First-principles data

* Ca2SiO4 (Pbam, orthorhombic): SevenNet-0 (machine-learned potential) polycrystalline shear modulus in the Voigt-Reuss-Hill approximation 72.45 GPa, Hill Young's modulus E_H 182.6 GPa, Poisson's ratio (Voigt–Reuss–Hill average) 0.260, v_L (polycrystal) 7.850 km s⁻¹, transverse wave speed c_T in a polycrystalline solid 4.469 km s⁻¹, Debye temperature from elastic constants 659.8 K; vs lab value: Ca2SiO4 (phase not stated): Young's modulus 140 GPa
* GaTaO4 (Cmmm): PET-OMat-S (machine-learned potential) polycrystalline shear modulus in the Voigt-Reuss-Hill approximation 96.68 GPa, Hill Young's modulus E_H 245.9 GPa, Poisson's ratio (Voigt–Reuss–Hill average) 0.272, v_L (polycrystal) 6.334 km s⁻¹, transverse wave speed c_T in a polycrystalline solid 3.546 km s⁻¹, Debye temperature from elastic constants 523.2 K
* ZrS2 (Fd-3m, cubic): PBEsol polycrystalline shear modulus in the Voigt-Reuss-Hill approximation 28.19 GPa, Hill Young's modulus E_H 69.01 GPa, elastic stiffness coefficient c11 67.91 GPa, elastic stiffness coefficient c12 28.53 GPa, elastic stiffness coefficient c44 35.86 GPa
* MgZnSnO4 (Imma, orthorhombic): rigid-ion Morse (force field) polycrystalline shear modulus in the Voigt-Reuss-Hill approximation 69.41 GPa, Hill Young's modulus E_H 180.7 GPa, Poisson's ratio (Voigt–Reuss–Hill average) 0.301, v_L (polycrystal) 6.581 km s⁻¹, transverse wave speed c_T in a polycrystalline solid 3.509 km s⁻¹, Debye temperature from elastic constants 517.6 K
* Pt2Al3 (P-3m1, trigonal): PET-OMAD-S (machine-learned potential) polycrystalline shear modulus in the Voigt-Reuss-Hill approximation 76.87 GPa, Hill Young's modulus E_H 197.3 GPa, elastic stiffness coefficient c11 245.8 GPa, elastic stiffness coefficient c12 105.1 GPa, elastic stiffness coefficient c13 94.63 GPa, elastic stiffness coefficient c33 285.3 GPa
* Al5N2As3 (Imm2, orthorhombic): MACE-MPA-0 (machine-learned potential) (remark: doubtful: it relaxed to a cell whose proportions differ from the given one's by over 8%) polycrystalline shear modulus in the Voigt-Reuss-Hill approximation 40.91 GPa, Hill Young's modulus E_H 107.8 GPa, Poisson's ratio (Voigt–Reuss–Hill average) 0.318, v_L (polycrystal) 6.368 km s⁻¹, transverse wave speed c_T in a polycrystalline solid 3.289 km s⁻¹, Debye temperature from elastic constants 426.1 K
* ZrPd2Zn (I4/mmm): MACE-MPA-0 (machine-learned potential) polycrystalline shear modulus in the Voigt-Reuss-Hill approximation 43.47 GPa, Hill Young's modulus E_H 118.2 GPa, elastic stiffness coefficient c11 167.4 GPa, elastic stiffness coefficient c12 113.5 GPa, elastic stiffness coefficient c13 131.5 GPa, elastic stiffness coefficient c33 187.8 GPa
* Li2ZnGeTe2Se2 (P1): PET-MAD-S 1.6 (machine-learned potential) polycrystalline shear modulus in the Voigt-Reuss-Hill approximation 15.01 GPa, Hill Young's modulus E_H 39.02 GPa, Poisson's ratio (Voigt–Reuss–Hill average) 0.300, v_L (polycrystal) 3.441 km s⁻¹, transverse wave speed c_T in a polycrystalline solid 1.841 km s⁻¹, Debye temperature from elastic constants 205.4 K
* wurtzite-derived Mg2SbN3 (Cmc21): PBEsol polycrystalline shear modulus in the Voigt-Reuss-Hill approximation 58.31 GPa, Hill Young's modulus E_H 150.8 GPa, Poisson's ratio (Voigt–Reuss–Hill average) 0.293, v_L (polycrystal) 6.778 km s⁻¹, transverse wave speed c_T in a polycrystalline solid 3.668 km s⁻¹
* As4O7 (P-1, triclinic): MACE-MPA-0+D3(BJ) (machine-learned potential) polycrystalline shear modulus in the Voigt-Reuss-Hill approximation 25.83 GPa, Hill Young's modulus E_H 62.01 GPa, Poisson's ratio (Voigt–Reuss–Hill average) 0.200, v_L (polycrystal) 3.881 km s⁻¹, transverse wave speed c_T in a polycrystalline solid 2.376 km s⁻¹, Debye temperature from elastic constants 327.4 K
* NiCu2Al3 (P-3m1, trigonal): PET-OMat-S (machine-learned potential) polycrystalline shear modulus in the Voigt-Reuss-Hill approximation 44.63 GPa, Hill Young's modulus E_H 120.5 GPa, elastic stiffness coefficient c11 226.8 GPa, elastic stiffness coefficient c12 101.1 GPa, elastic stiffness coefficient c13 72.35 GPa, elastic stiffness coefficient c33 253.4 GPa
* ordered W0.375Mo0.625 (P4mm, tetragonal): PBEsol polycrystalline shear modulus in the Voigt-Reuss-Hill approximation 133.7 GPa, Hill Young's modulus E_H 348.7 GPa, elastic stiffness coefficient c11 508.7 GPa, elastic stiffness coefficient c12 192.4 GPa, elastic stiffness coefficient c13 189.9 GPa, elastic stiffness coefficient c33 509.8 GPa
* Ca3Zn3BiSb2H3 (R3, rhombohedral): PET-MAD-S 1.6+D3(BJ) (machine-learned potential) polycrystalline shear modulus in the Voigt-Reuss-Hill approximation 29.13 GPa, Hill Young's modulus E_H 72.87 GPa, largest normal-mode wavenumber at the simulation cell's Brillouin-zone center 1391 cm-1, mixing energy relative to CaZnSbH and CaZnBiH in the P3m1 structure 0.042 meV/atom, Poisson's ratio (Voigt–Reuss–Hill average) 0.251, v_L (polycrystal) 3.990 km s⁻¹
* ordered Mg0.5Zn0.5Sc2O4 (R3m, rhombohedral): PET-MAD-S 1.6 (machine-learned potential) polycrystalline shear modulus in the Voigt-Reuss-Hill approximation 72.13 GPa, Hill Young's modulus E_H 188.0 GPa, elastic stiffness coefficient c11 279.9 GPa, elastic stiffness coefficient c12 112.8 GPa, elastic stiffness coefficient c13 99.46 GPa, elastic stiffness coefficient c33 251.4 GPa
* Na2SiTeO6 (R3): PBEsol polycrystalline shear modulus in the Voigt-Reuss-Hill approximation 50.15 GPa, Hill Young's modulus E_H 127.6 GPa, elastic stiffness coefficient c11 256.1 GPa, elastic stiffness coefficient c12 98.94 GPa, elastic stiffness coefficient c13 27.10 GPa
* WRu3Al2 (P4/mmm, tetragonal): PET-OMat-S (machine-learned potential) polycrystalline shear modulus in the Voigt-Reuss-Hill approximation 100.4 GPa, Hill Young's modulus E_H 261.4 GPa, elastic stiffness coefficient c11 307.3 GPa, elastic stiffness coefficient c12 154.7 GPa, elastic stiffness coefficient c13 181.4 GPa, elastic stiffness coefficient c33 336.4 GPa
* ordered AgSn0.5Ge0.5As (P1, triclinic): MACE-MPA-0 (machine-learned potential) polycrystalline shear modulus in the Voigt-Reuss-Hill approximation 7.05 GPa, Hill Young's modulus E_H 19.64 GPa, Poisson's ratio (Voigt–Reuss–Hill average) 0.393, v_L (polycrystal) 2.468 km s⁻¹, transverse wave speed c_T in a polycrystalline solid 1.038 km s⁻¹, Debye temperature from elastic constants 121.9 K
* Mg5ZnTe3Se3 (R3, rhombohedral): PET-OMat-S+D3(BJ) (machine-learned potential) polycrystalline shear modulus in the Voigt-Reuss-Hill approximation 13.45 GPa, Hill Young's modulus E_H 36.56 GPa, elastic stiffness coefficient c11 63.89 GPa, elastic stiffness coefficient c12 37.27 GPa, elastic stiffness coefficient c13 30.48 GPa, elastic stiffness coefficient c33 64.41 GPa
* ordered Cs1.5Rb0.5AuAs0.5P0.5 (Pm, monoclinic): PET-MAD-S 1.6 (machine-learned potential) polycrystalline shear modulus in the Voigt-Reuss-Hill approximation 6.41 GPa, Hill Young's modulus E_H 17.19 GPa, Poisson's ratio (Voigt–Reuss–Hill average) 0.341, v_L (polycrystal) 2.141 km s⁻¹, transverse wave speed c_T in a polycrystalline solid 1.051 km s⁻¹, Debye temperature from elastic constants 107.2 K
* NaCa2InBr6 (R3, rhombohedral): HSE06 polycrystalline shear modulus in the Voigt-Reuss-Hill approximation 7.89 GPa, Hill Young's modulus E_H 21.02 GPa, elastic stiffness coefficient c11 31.59 GPa, elastic stiffness coefficient c12 17.34 GPa, elastic stiffness coefficient c13 15.84 GPa, elastic stiffness coefficient c33 27.07 GPa
* HfSnSSe3 (P3m1, trigonal): PET-OMat-S+D3(BJ) (machine-learned potential) polycrystalline shear modulus in the Voigt-Reuss-Hill approximation 24.94 GPa, Hill Young's modulus E_H 61.69 GPa, elastic stiffness coefficient c11 121.3 GPa, elastic stiffness coefficient c12 31.92 GPa, elastic stiffness coefficient c13 12.86 GPa, elastic stiffness coefficient c33 43.47 GPa
* AgGaSn2 (P4/mmm): PET-OMat-S (machine-learned potential) polycrystalline shear modulus in the Voigt-Reuss-Hill approximation 13.41 GPa, Hill Young's modulus E_H 37.05 GPa, elastic stiffness coefficient c11 76.64 GPa, elastic stiffness coefficient c12 42.86 GPa, elastic stiffness coefficient c13 40.49 GPa, elastic stiffness coefficient c33 69.24 GPa
* Na2NiO2 (P-3m1): PBEsol polycrystalline shear modulus in the Voigt-Reuss-Hill approximation 9.85 GPa, Hill Young's modulus E_H 27.32 GPa, elastic stiffness coefficient c11 97.66 GPa, elastic stiffness coefficient c12 61.02 GPa, elastic stiffness coefficient c13 7.80 GPa, elastic stiffness coefficient c33 52.95 GPa
* V6ZnSb (Pm-3, cubic): PET-OMat-S (machine-learned potential) polycrystalline shear modulus in the Voigt-Reuss-Hill approximation 15.72 GPa, Hill Young's modulus E_H 45.55 GPa, elastic stiffness coefficient c11 188.2 GPa, elastic stiffness coefficient c12 127.4 GPa, elastic stiffness coefficient c44 9.78 GPa, Poisson's ratio (Voigt–Reuss–Hill average) 0.449
* Zr3TiO (Pm-3m, cubic): SevenNet-l3i5 (machine-learned potential) polycrystalline shear modulus in the Voigt-Reuss-Hill approximation 28.92 GPa, Hill Young's modulus E_H 81.08 GPa, elastic stiffness coefficient c11 170.5 GPa, elastic stiffness coefficient c12 121.5 GPa, elastic stiffness coefficient c44 32.31 GPa, Poisson's ratio (Voigt–Reuss–Hill average) 0.402
* ZrMo2Si6 (C222, orthorhombic): PET-MAD-S 1.6 (machine-learned potential) polycrystalline shear modulus in the Voigt-Reuss-Hill approximation 132.2 GPa, Hill Young's modulus E_H 315.3 GPa, Poisson's ratio (Voigt–Reuss–Hill average) 0.192, v_L (polycrystal) 7.692 km s⁻¹, transverse wave speed c_T in a polycrystalline solid 4.747 km s⁻¹, Debye temperature from elastic constants 643.8 K
* Ti6InSn (P-6m2, hexagonal): MACE-MPA-0 (machine-learned potential) polycrystalline shear modulus in the Voigt-Reuss-Hill approximation 16.71 GPa, Hill Young's modulus E_H 47.81 GPa, elastic stiffness coefficient c11 141.9 GPa, elastic stiffness coefficient c12 135.3 GPa, elastic stiffness coefficient c13 70.48 GPa, elastic stiffness coefficient c33 203.9 GPa
* NbRh2Hg (I4/mmm, tetragonal): SevenNet-l3i5 (machine-learned potential) (remark: doubtful: it relaxed to a cell whose proportions differ from the given one's by over 8%) polycrystalline shear modulus in the Voigt-Reuss-Hill approximation 31.81 GPa, Hill Young's modulus E_H 90.36 GPa, elastic stiffness coefficient c11 219.7 GPa, elastic stiffness coefficient c12 152.9 GPa, elastic stiffness coefficient c13 193.4 GPa, elastic stiffness coefficient c33 224.1 GPa
* CdSiSb2 (I-42d, tetragonal): PET-OMat-S (machine-learned potential) polycrystalline shear modulus in the Voigt-Reuss-Hill approximation 19.32 GPa, Hill Young's modulus E_H 50.28 GPa, elastic stiffness coefficient c11 60.89 GPa, elastic stiffness coefficient c12 32.94 GPa, elastic stiffness coefficient c13 34.15 GPa, elastic stiffness coefficient c33 56.08 GPa
* Ti2Al3 (Fdd2, orthorhombic): PET-OMAD-S (machine-learned potential) polycrystalline shear modulus in the Voigt-Reuss-Hill approximation 70.28 GPa, Hill Young's modulus E_H 172.2 GPa, Poisson's ratio (Voigt–Reuss–Hill average) 0.225, v_L (polycrystal) 7.327 km s⁻¹, transverse wave speed c_T in a polycrystalline solid 4.363 km s⁻¹, Debye temperature from elastic constants 571.9 K
* Na3LuO3 (Pm-3m, cubic): PET-OMAD-S (machine-learned potential) polycrystalline shear modulus in the Voigt-Reuss-Hill approximation 65.86 GPa, Hill Young's modulus E_H 156.9 GPa, elastic stiffness coefficient c11 185.9 GPa, elastic stiffness coefficient c12 34.07 GPa, elastic stiffness coefficient c44 59.89 GPa, Poisson's ratio (Voigt–Reuss–Hill average) 0.191
* TiRh2Ga (I4/mmm, tetragonal): PET-OMat-S (machine-learned potential) polycrystalline shear modulus in the Voigt-Reuss-Hill approximation 81.65 GPa, Hill Young's modulus E_H 214.8 GPa, elastic stiffness coefficient c11 276.2 GPa, elastic stiffness coefficient c12 148.2 GPa, elastic stiffness coefficient c13 159.0 GPa, elastic stiffness coefficient c33 260.7 GPa